| crystal | space group | case | theory | remark | result |
|---|---|---|---|---|---|
| wurtzite GaN | P63mc | Be on Ga's site next to a vacancy of Ga, net spin 1 μB at charge +1 and 0 μB at charge 0, in a metastable form at charge 0 | HISS | the same atoms are lower as another defect; from an extrapolated curve; such barriers missed their lab check, and real ones can be far lower | classical barrier to hole trapping by the defect in charge state 0, from configuration-coordinate curves 0.72 eV |
| baddeleyite-type hafnium dioxide | - | N replacing O complexed with an O-site vacancy, O sites: CN = 3 to Hf, d_avg = 2.08 Å, and CN = 3 to Hf, d_avg = 2.08 Å, M = 0 μB (q = +3), 1 μB (q = +2), metastable at q = +2 | r2SCAN | one charge is never the lowest (negative U); from an extrapolated curve; such barriers missed their lab check, and real ones can be far lower | ΔEb for electron capture, q = +3 (classical, from potential energy curves along the configuration coordinate) 0.08 eV |
| β-silicon nitride | - | C replacing Si complexed with Ge replacing Si, total magnetic moment 1 μB for q = -1 and 0 μB for q = -2 | DD-r2SCAN | such barriers missed their lab check, and real ones can be far lower | ΔEb for electron capture, q = -1 (classical, from potential energy curves along the configuration coordinate) 0.16 eV; electron capture barrier from Marcus theory (initial charge state -1) 0.01 eV; Marcus barrier for hole capture in charge state -2 1.29 eV |
| 4H-silicon carbide | - | F replacing C complexed with a C-site vacancy, C h site and C k site, spin polarization 0 μB at q=+1, 1 μB at q=0, metastable atomic arrangement at q=0 | HISS | it has rearranged away from the named sites; such barriers missed their lab check, and real ones can be far lower | ΔEb for electron capture, q = +1 (classical, from potential energy curves along the configuration coordinate) 0.16 eV; electron capture barrier from Marcus theory (initial charge state +1) 0.10 eV; Marcus barrier for hole capture in charge state 0 2.19 eV |
| HZO | Pc | Ge replacing Hf, total magnetic moment 1 μB for q = -1 and 0 μB for q = -2 | HSE06 | one charge is never the lowest (negative U); the host also self-traps holes; such barriers missed their lab check, and real ones can be far lower | classical barrier to hole trapping by the defect in charge state -2, from configuration-coordinate curves 1.37 eV; Marcus barrier for hole capture in charge state -2 1.07 eV |
| IGZO | P2/m | In-site vacancy complexed with an interstitial H atom, with an ordered cation distribution, In sublattice site surrounded by 6 O at 2.19 Å on average, net spin moment 2 μB when the charge is +2 and 1 μB when it is +1 | DD-r2SCAN | the same atoms are lower as another defect; one vibration describes it poorly; from an extrapolated curve; such barriers missed their lab check, and real ones can be far lower | classical barrier to hole trapping by the defect in charge state +1, from configuration-coordinate curves 0.05 eV; Marcus barrier for hole capture in charge state +1 0.05 eV |
| α-quartz SiO2 | P3221 | Mg on Si's site next to P on Si's site, net spin 1 μB at charge 0 and 0 μB at charge -1 | DD-r2SCAN | from an extrapolated curve; such barriers missed their lab check, and real ones can be far lower | classical barrier to hole trapping by the defect in charge state -1, from configuration-coordinate curves 1.45 eV |
| c-silicon | - | substitutional Ga complexed with substitutional Zn, total magnetic moment 1 μB for q = 0 and 0 μB for q = -1 | HISS | the carrier changes its orbital on the way; from an extrapolated curve; such barriers missed their lab check, and real ones can be far lower | classical barrier to hole trapping by the defect in charge state -1, from configuration-coordinate curves 0.10 eV |
| β-gallia | - | Pd replacing Ga, Ga site with O coordination number 6 and average bond distance 2.00 Å, supercell moment 0 μB for charge +1, 1 μB for charge 0 | DD-r2SCAN | the host also self-traps holes; such barriers missed their lab check, and real ones can be far lower | classical barrier to hole trapping by the defect in charge state 0, from configuration-coordinate curves 0.60 eV; Marcus barrier for hole capture in charge state 0 0.49 eV |
| m-zirconium oxide | - | Pd replacing Zr, N↑ − N↓ equivalent to 1 μB at q = -1 and 0 μB at q = -2, higher-lying local minimum at q = -2 | DD-r2SCAN | a lower electronic state was found; the host also self-traps holes; such barriers missed their lab check, and real ones can be far lower | classical barrier to hole trapping by the defect in charge state -2, from configuration-coordinate curves 1.85 eV; Marcus barrier for hole capture in charge state -2 1.51 eV |
| corundum (aluminium oxide) | - | Y replacing Al complexed with an O-site vacancy, total magnetic moment 0 μB for q = 0 and 1 μB for q = -1 | HISS | such barriers missed their lab check, and real ones can be far lower | ΔEb for electron capture, q = 0 (classical, from potential energy curves along the configuration coordinate) 0.04 eV; electron capture barrier from Marcus theory (initial charge state 0) 0.04 eV |
| wurtzite AlN | P63mc | As on Al's site, net spin 1 μB at charge -3 and 0 μB at charge -4 | HISS | one charge is never the lowest (negative U); an unsure charge correction; such barriers missed their lab check, and real ones can be far lower | ΔEb for electron capture, q = -3 (classical, from potential energy curves along the configuration coordinate) 0.04 eV; electron capture barrier from Marcus theory (initial charge state -3) 0.04 eV |
| magnesia | Fm-3m | O-site vacancy, total magnetic moment 0 μB for q = +2 and 1 μB for q = +1 | HSE06 | such barriers missed their lab check, and real ones can be far lower | ΔEb for electron capture, q = +2 (classical, from potential energy curves along the configuration coordinate) 1.55 eV; electron capture barrier from Marcus theory (initial charge state +2) 1.52 eV; classical barrier to hole trapping by the defect in charge state +1, from configuration-coordinate curves 0.41 eV; Marcus barrier for hole capture in charge state +1 0.36 eV |
| cubic scandium(III) oxide | Ia-3 | interstitial H atom, total magnetic moment 0 μB for q = +1 and 1 μB for q = 0 | DD-r2SCAN | one charge is never the lowest (negative U); the carrier changes its orbital on the way; one vibration describes it poorly; from an extrapolated curve; such barriers missed their lab check, and real ones can be far lower | ΔEb for electron capture, q = +1 (classical, from potential energy curves along the configuration coordinate) 0.78 eV; electron capture barrier from Marcus theory (initial charge state +1) 0.75 eV |
| zinc-blende gallium(III) arsenide | - | interstitial Ti atom, total magnetic moment 2 μB for q = +2 and 3 μB for q = +1 | HSE06 | such barriers missed their lab check, and real ones can be far lower | ΔEb for electron capture, q = +2 (classical, from potential energy curves along the configuration coordinate) 1.07 eV; electron capture barrier from Marcus theory (initial charge state +2) 0.92 eV; Marcus barrier for hole capture in charge state +1 0.50 eV |
| rutile germanium oxide | P42/mnm | Au replacing Ge, N↑ − N↓ equivalent to 0 μB at q = +1 and 1 μB at q = 0, higher-lying local minimum at q = 0 | HISS | the carrier changes its orbital on the way; from an extrapolated curve; such barriers missed their lab check, and real ones can be far lower | ΔEb for electron capture, q = +1 (classical, from potential energy curves along the configuration coordinate) 0.34 eV |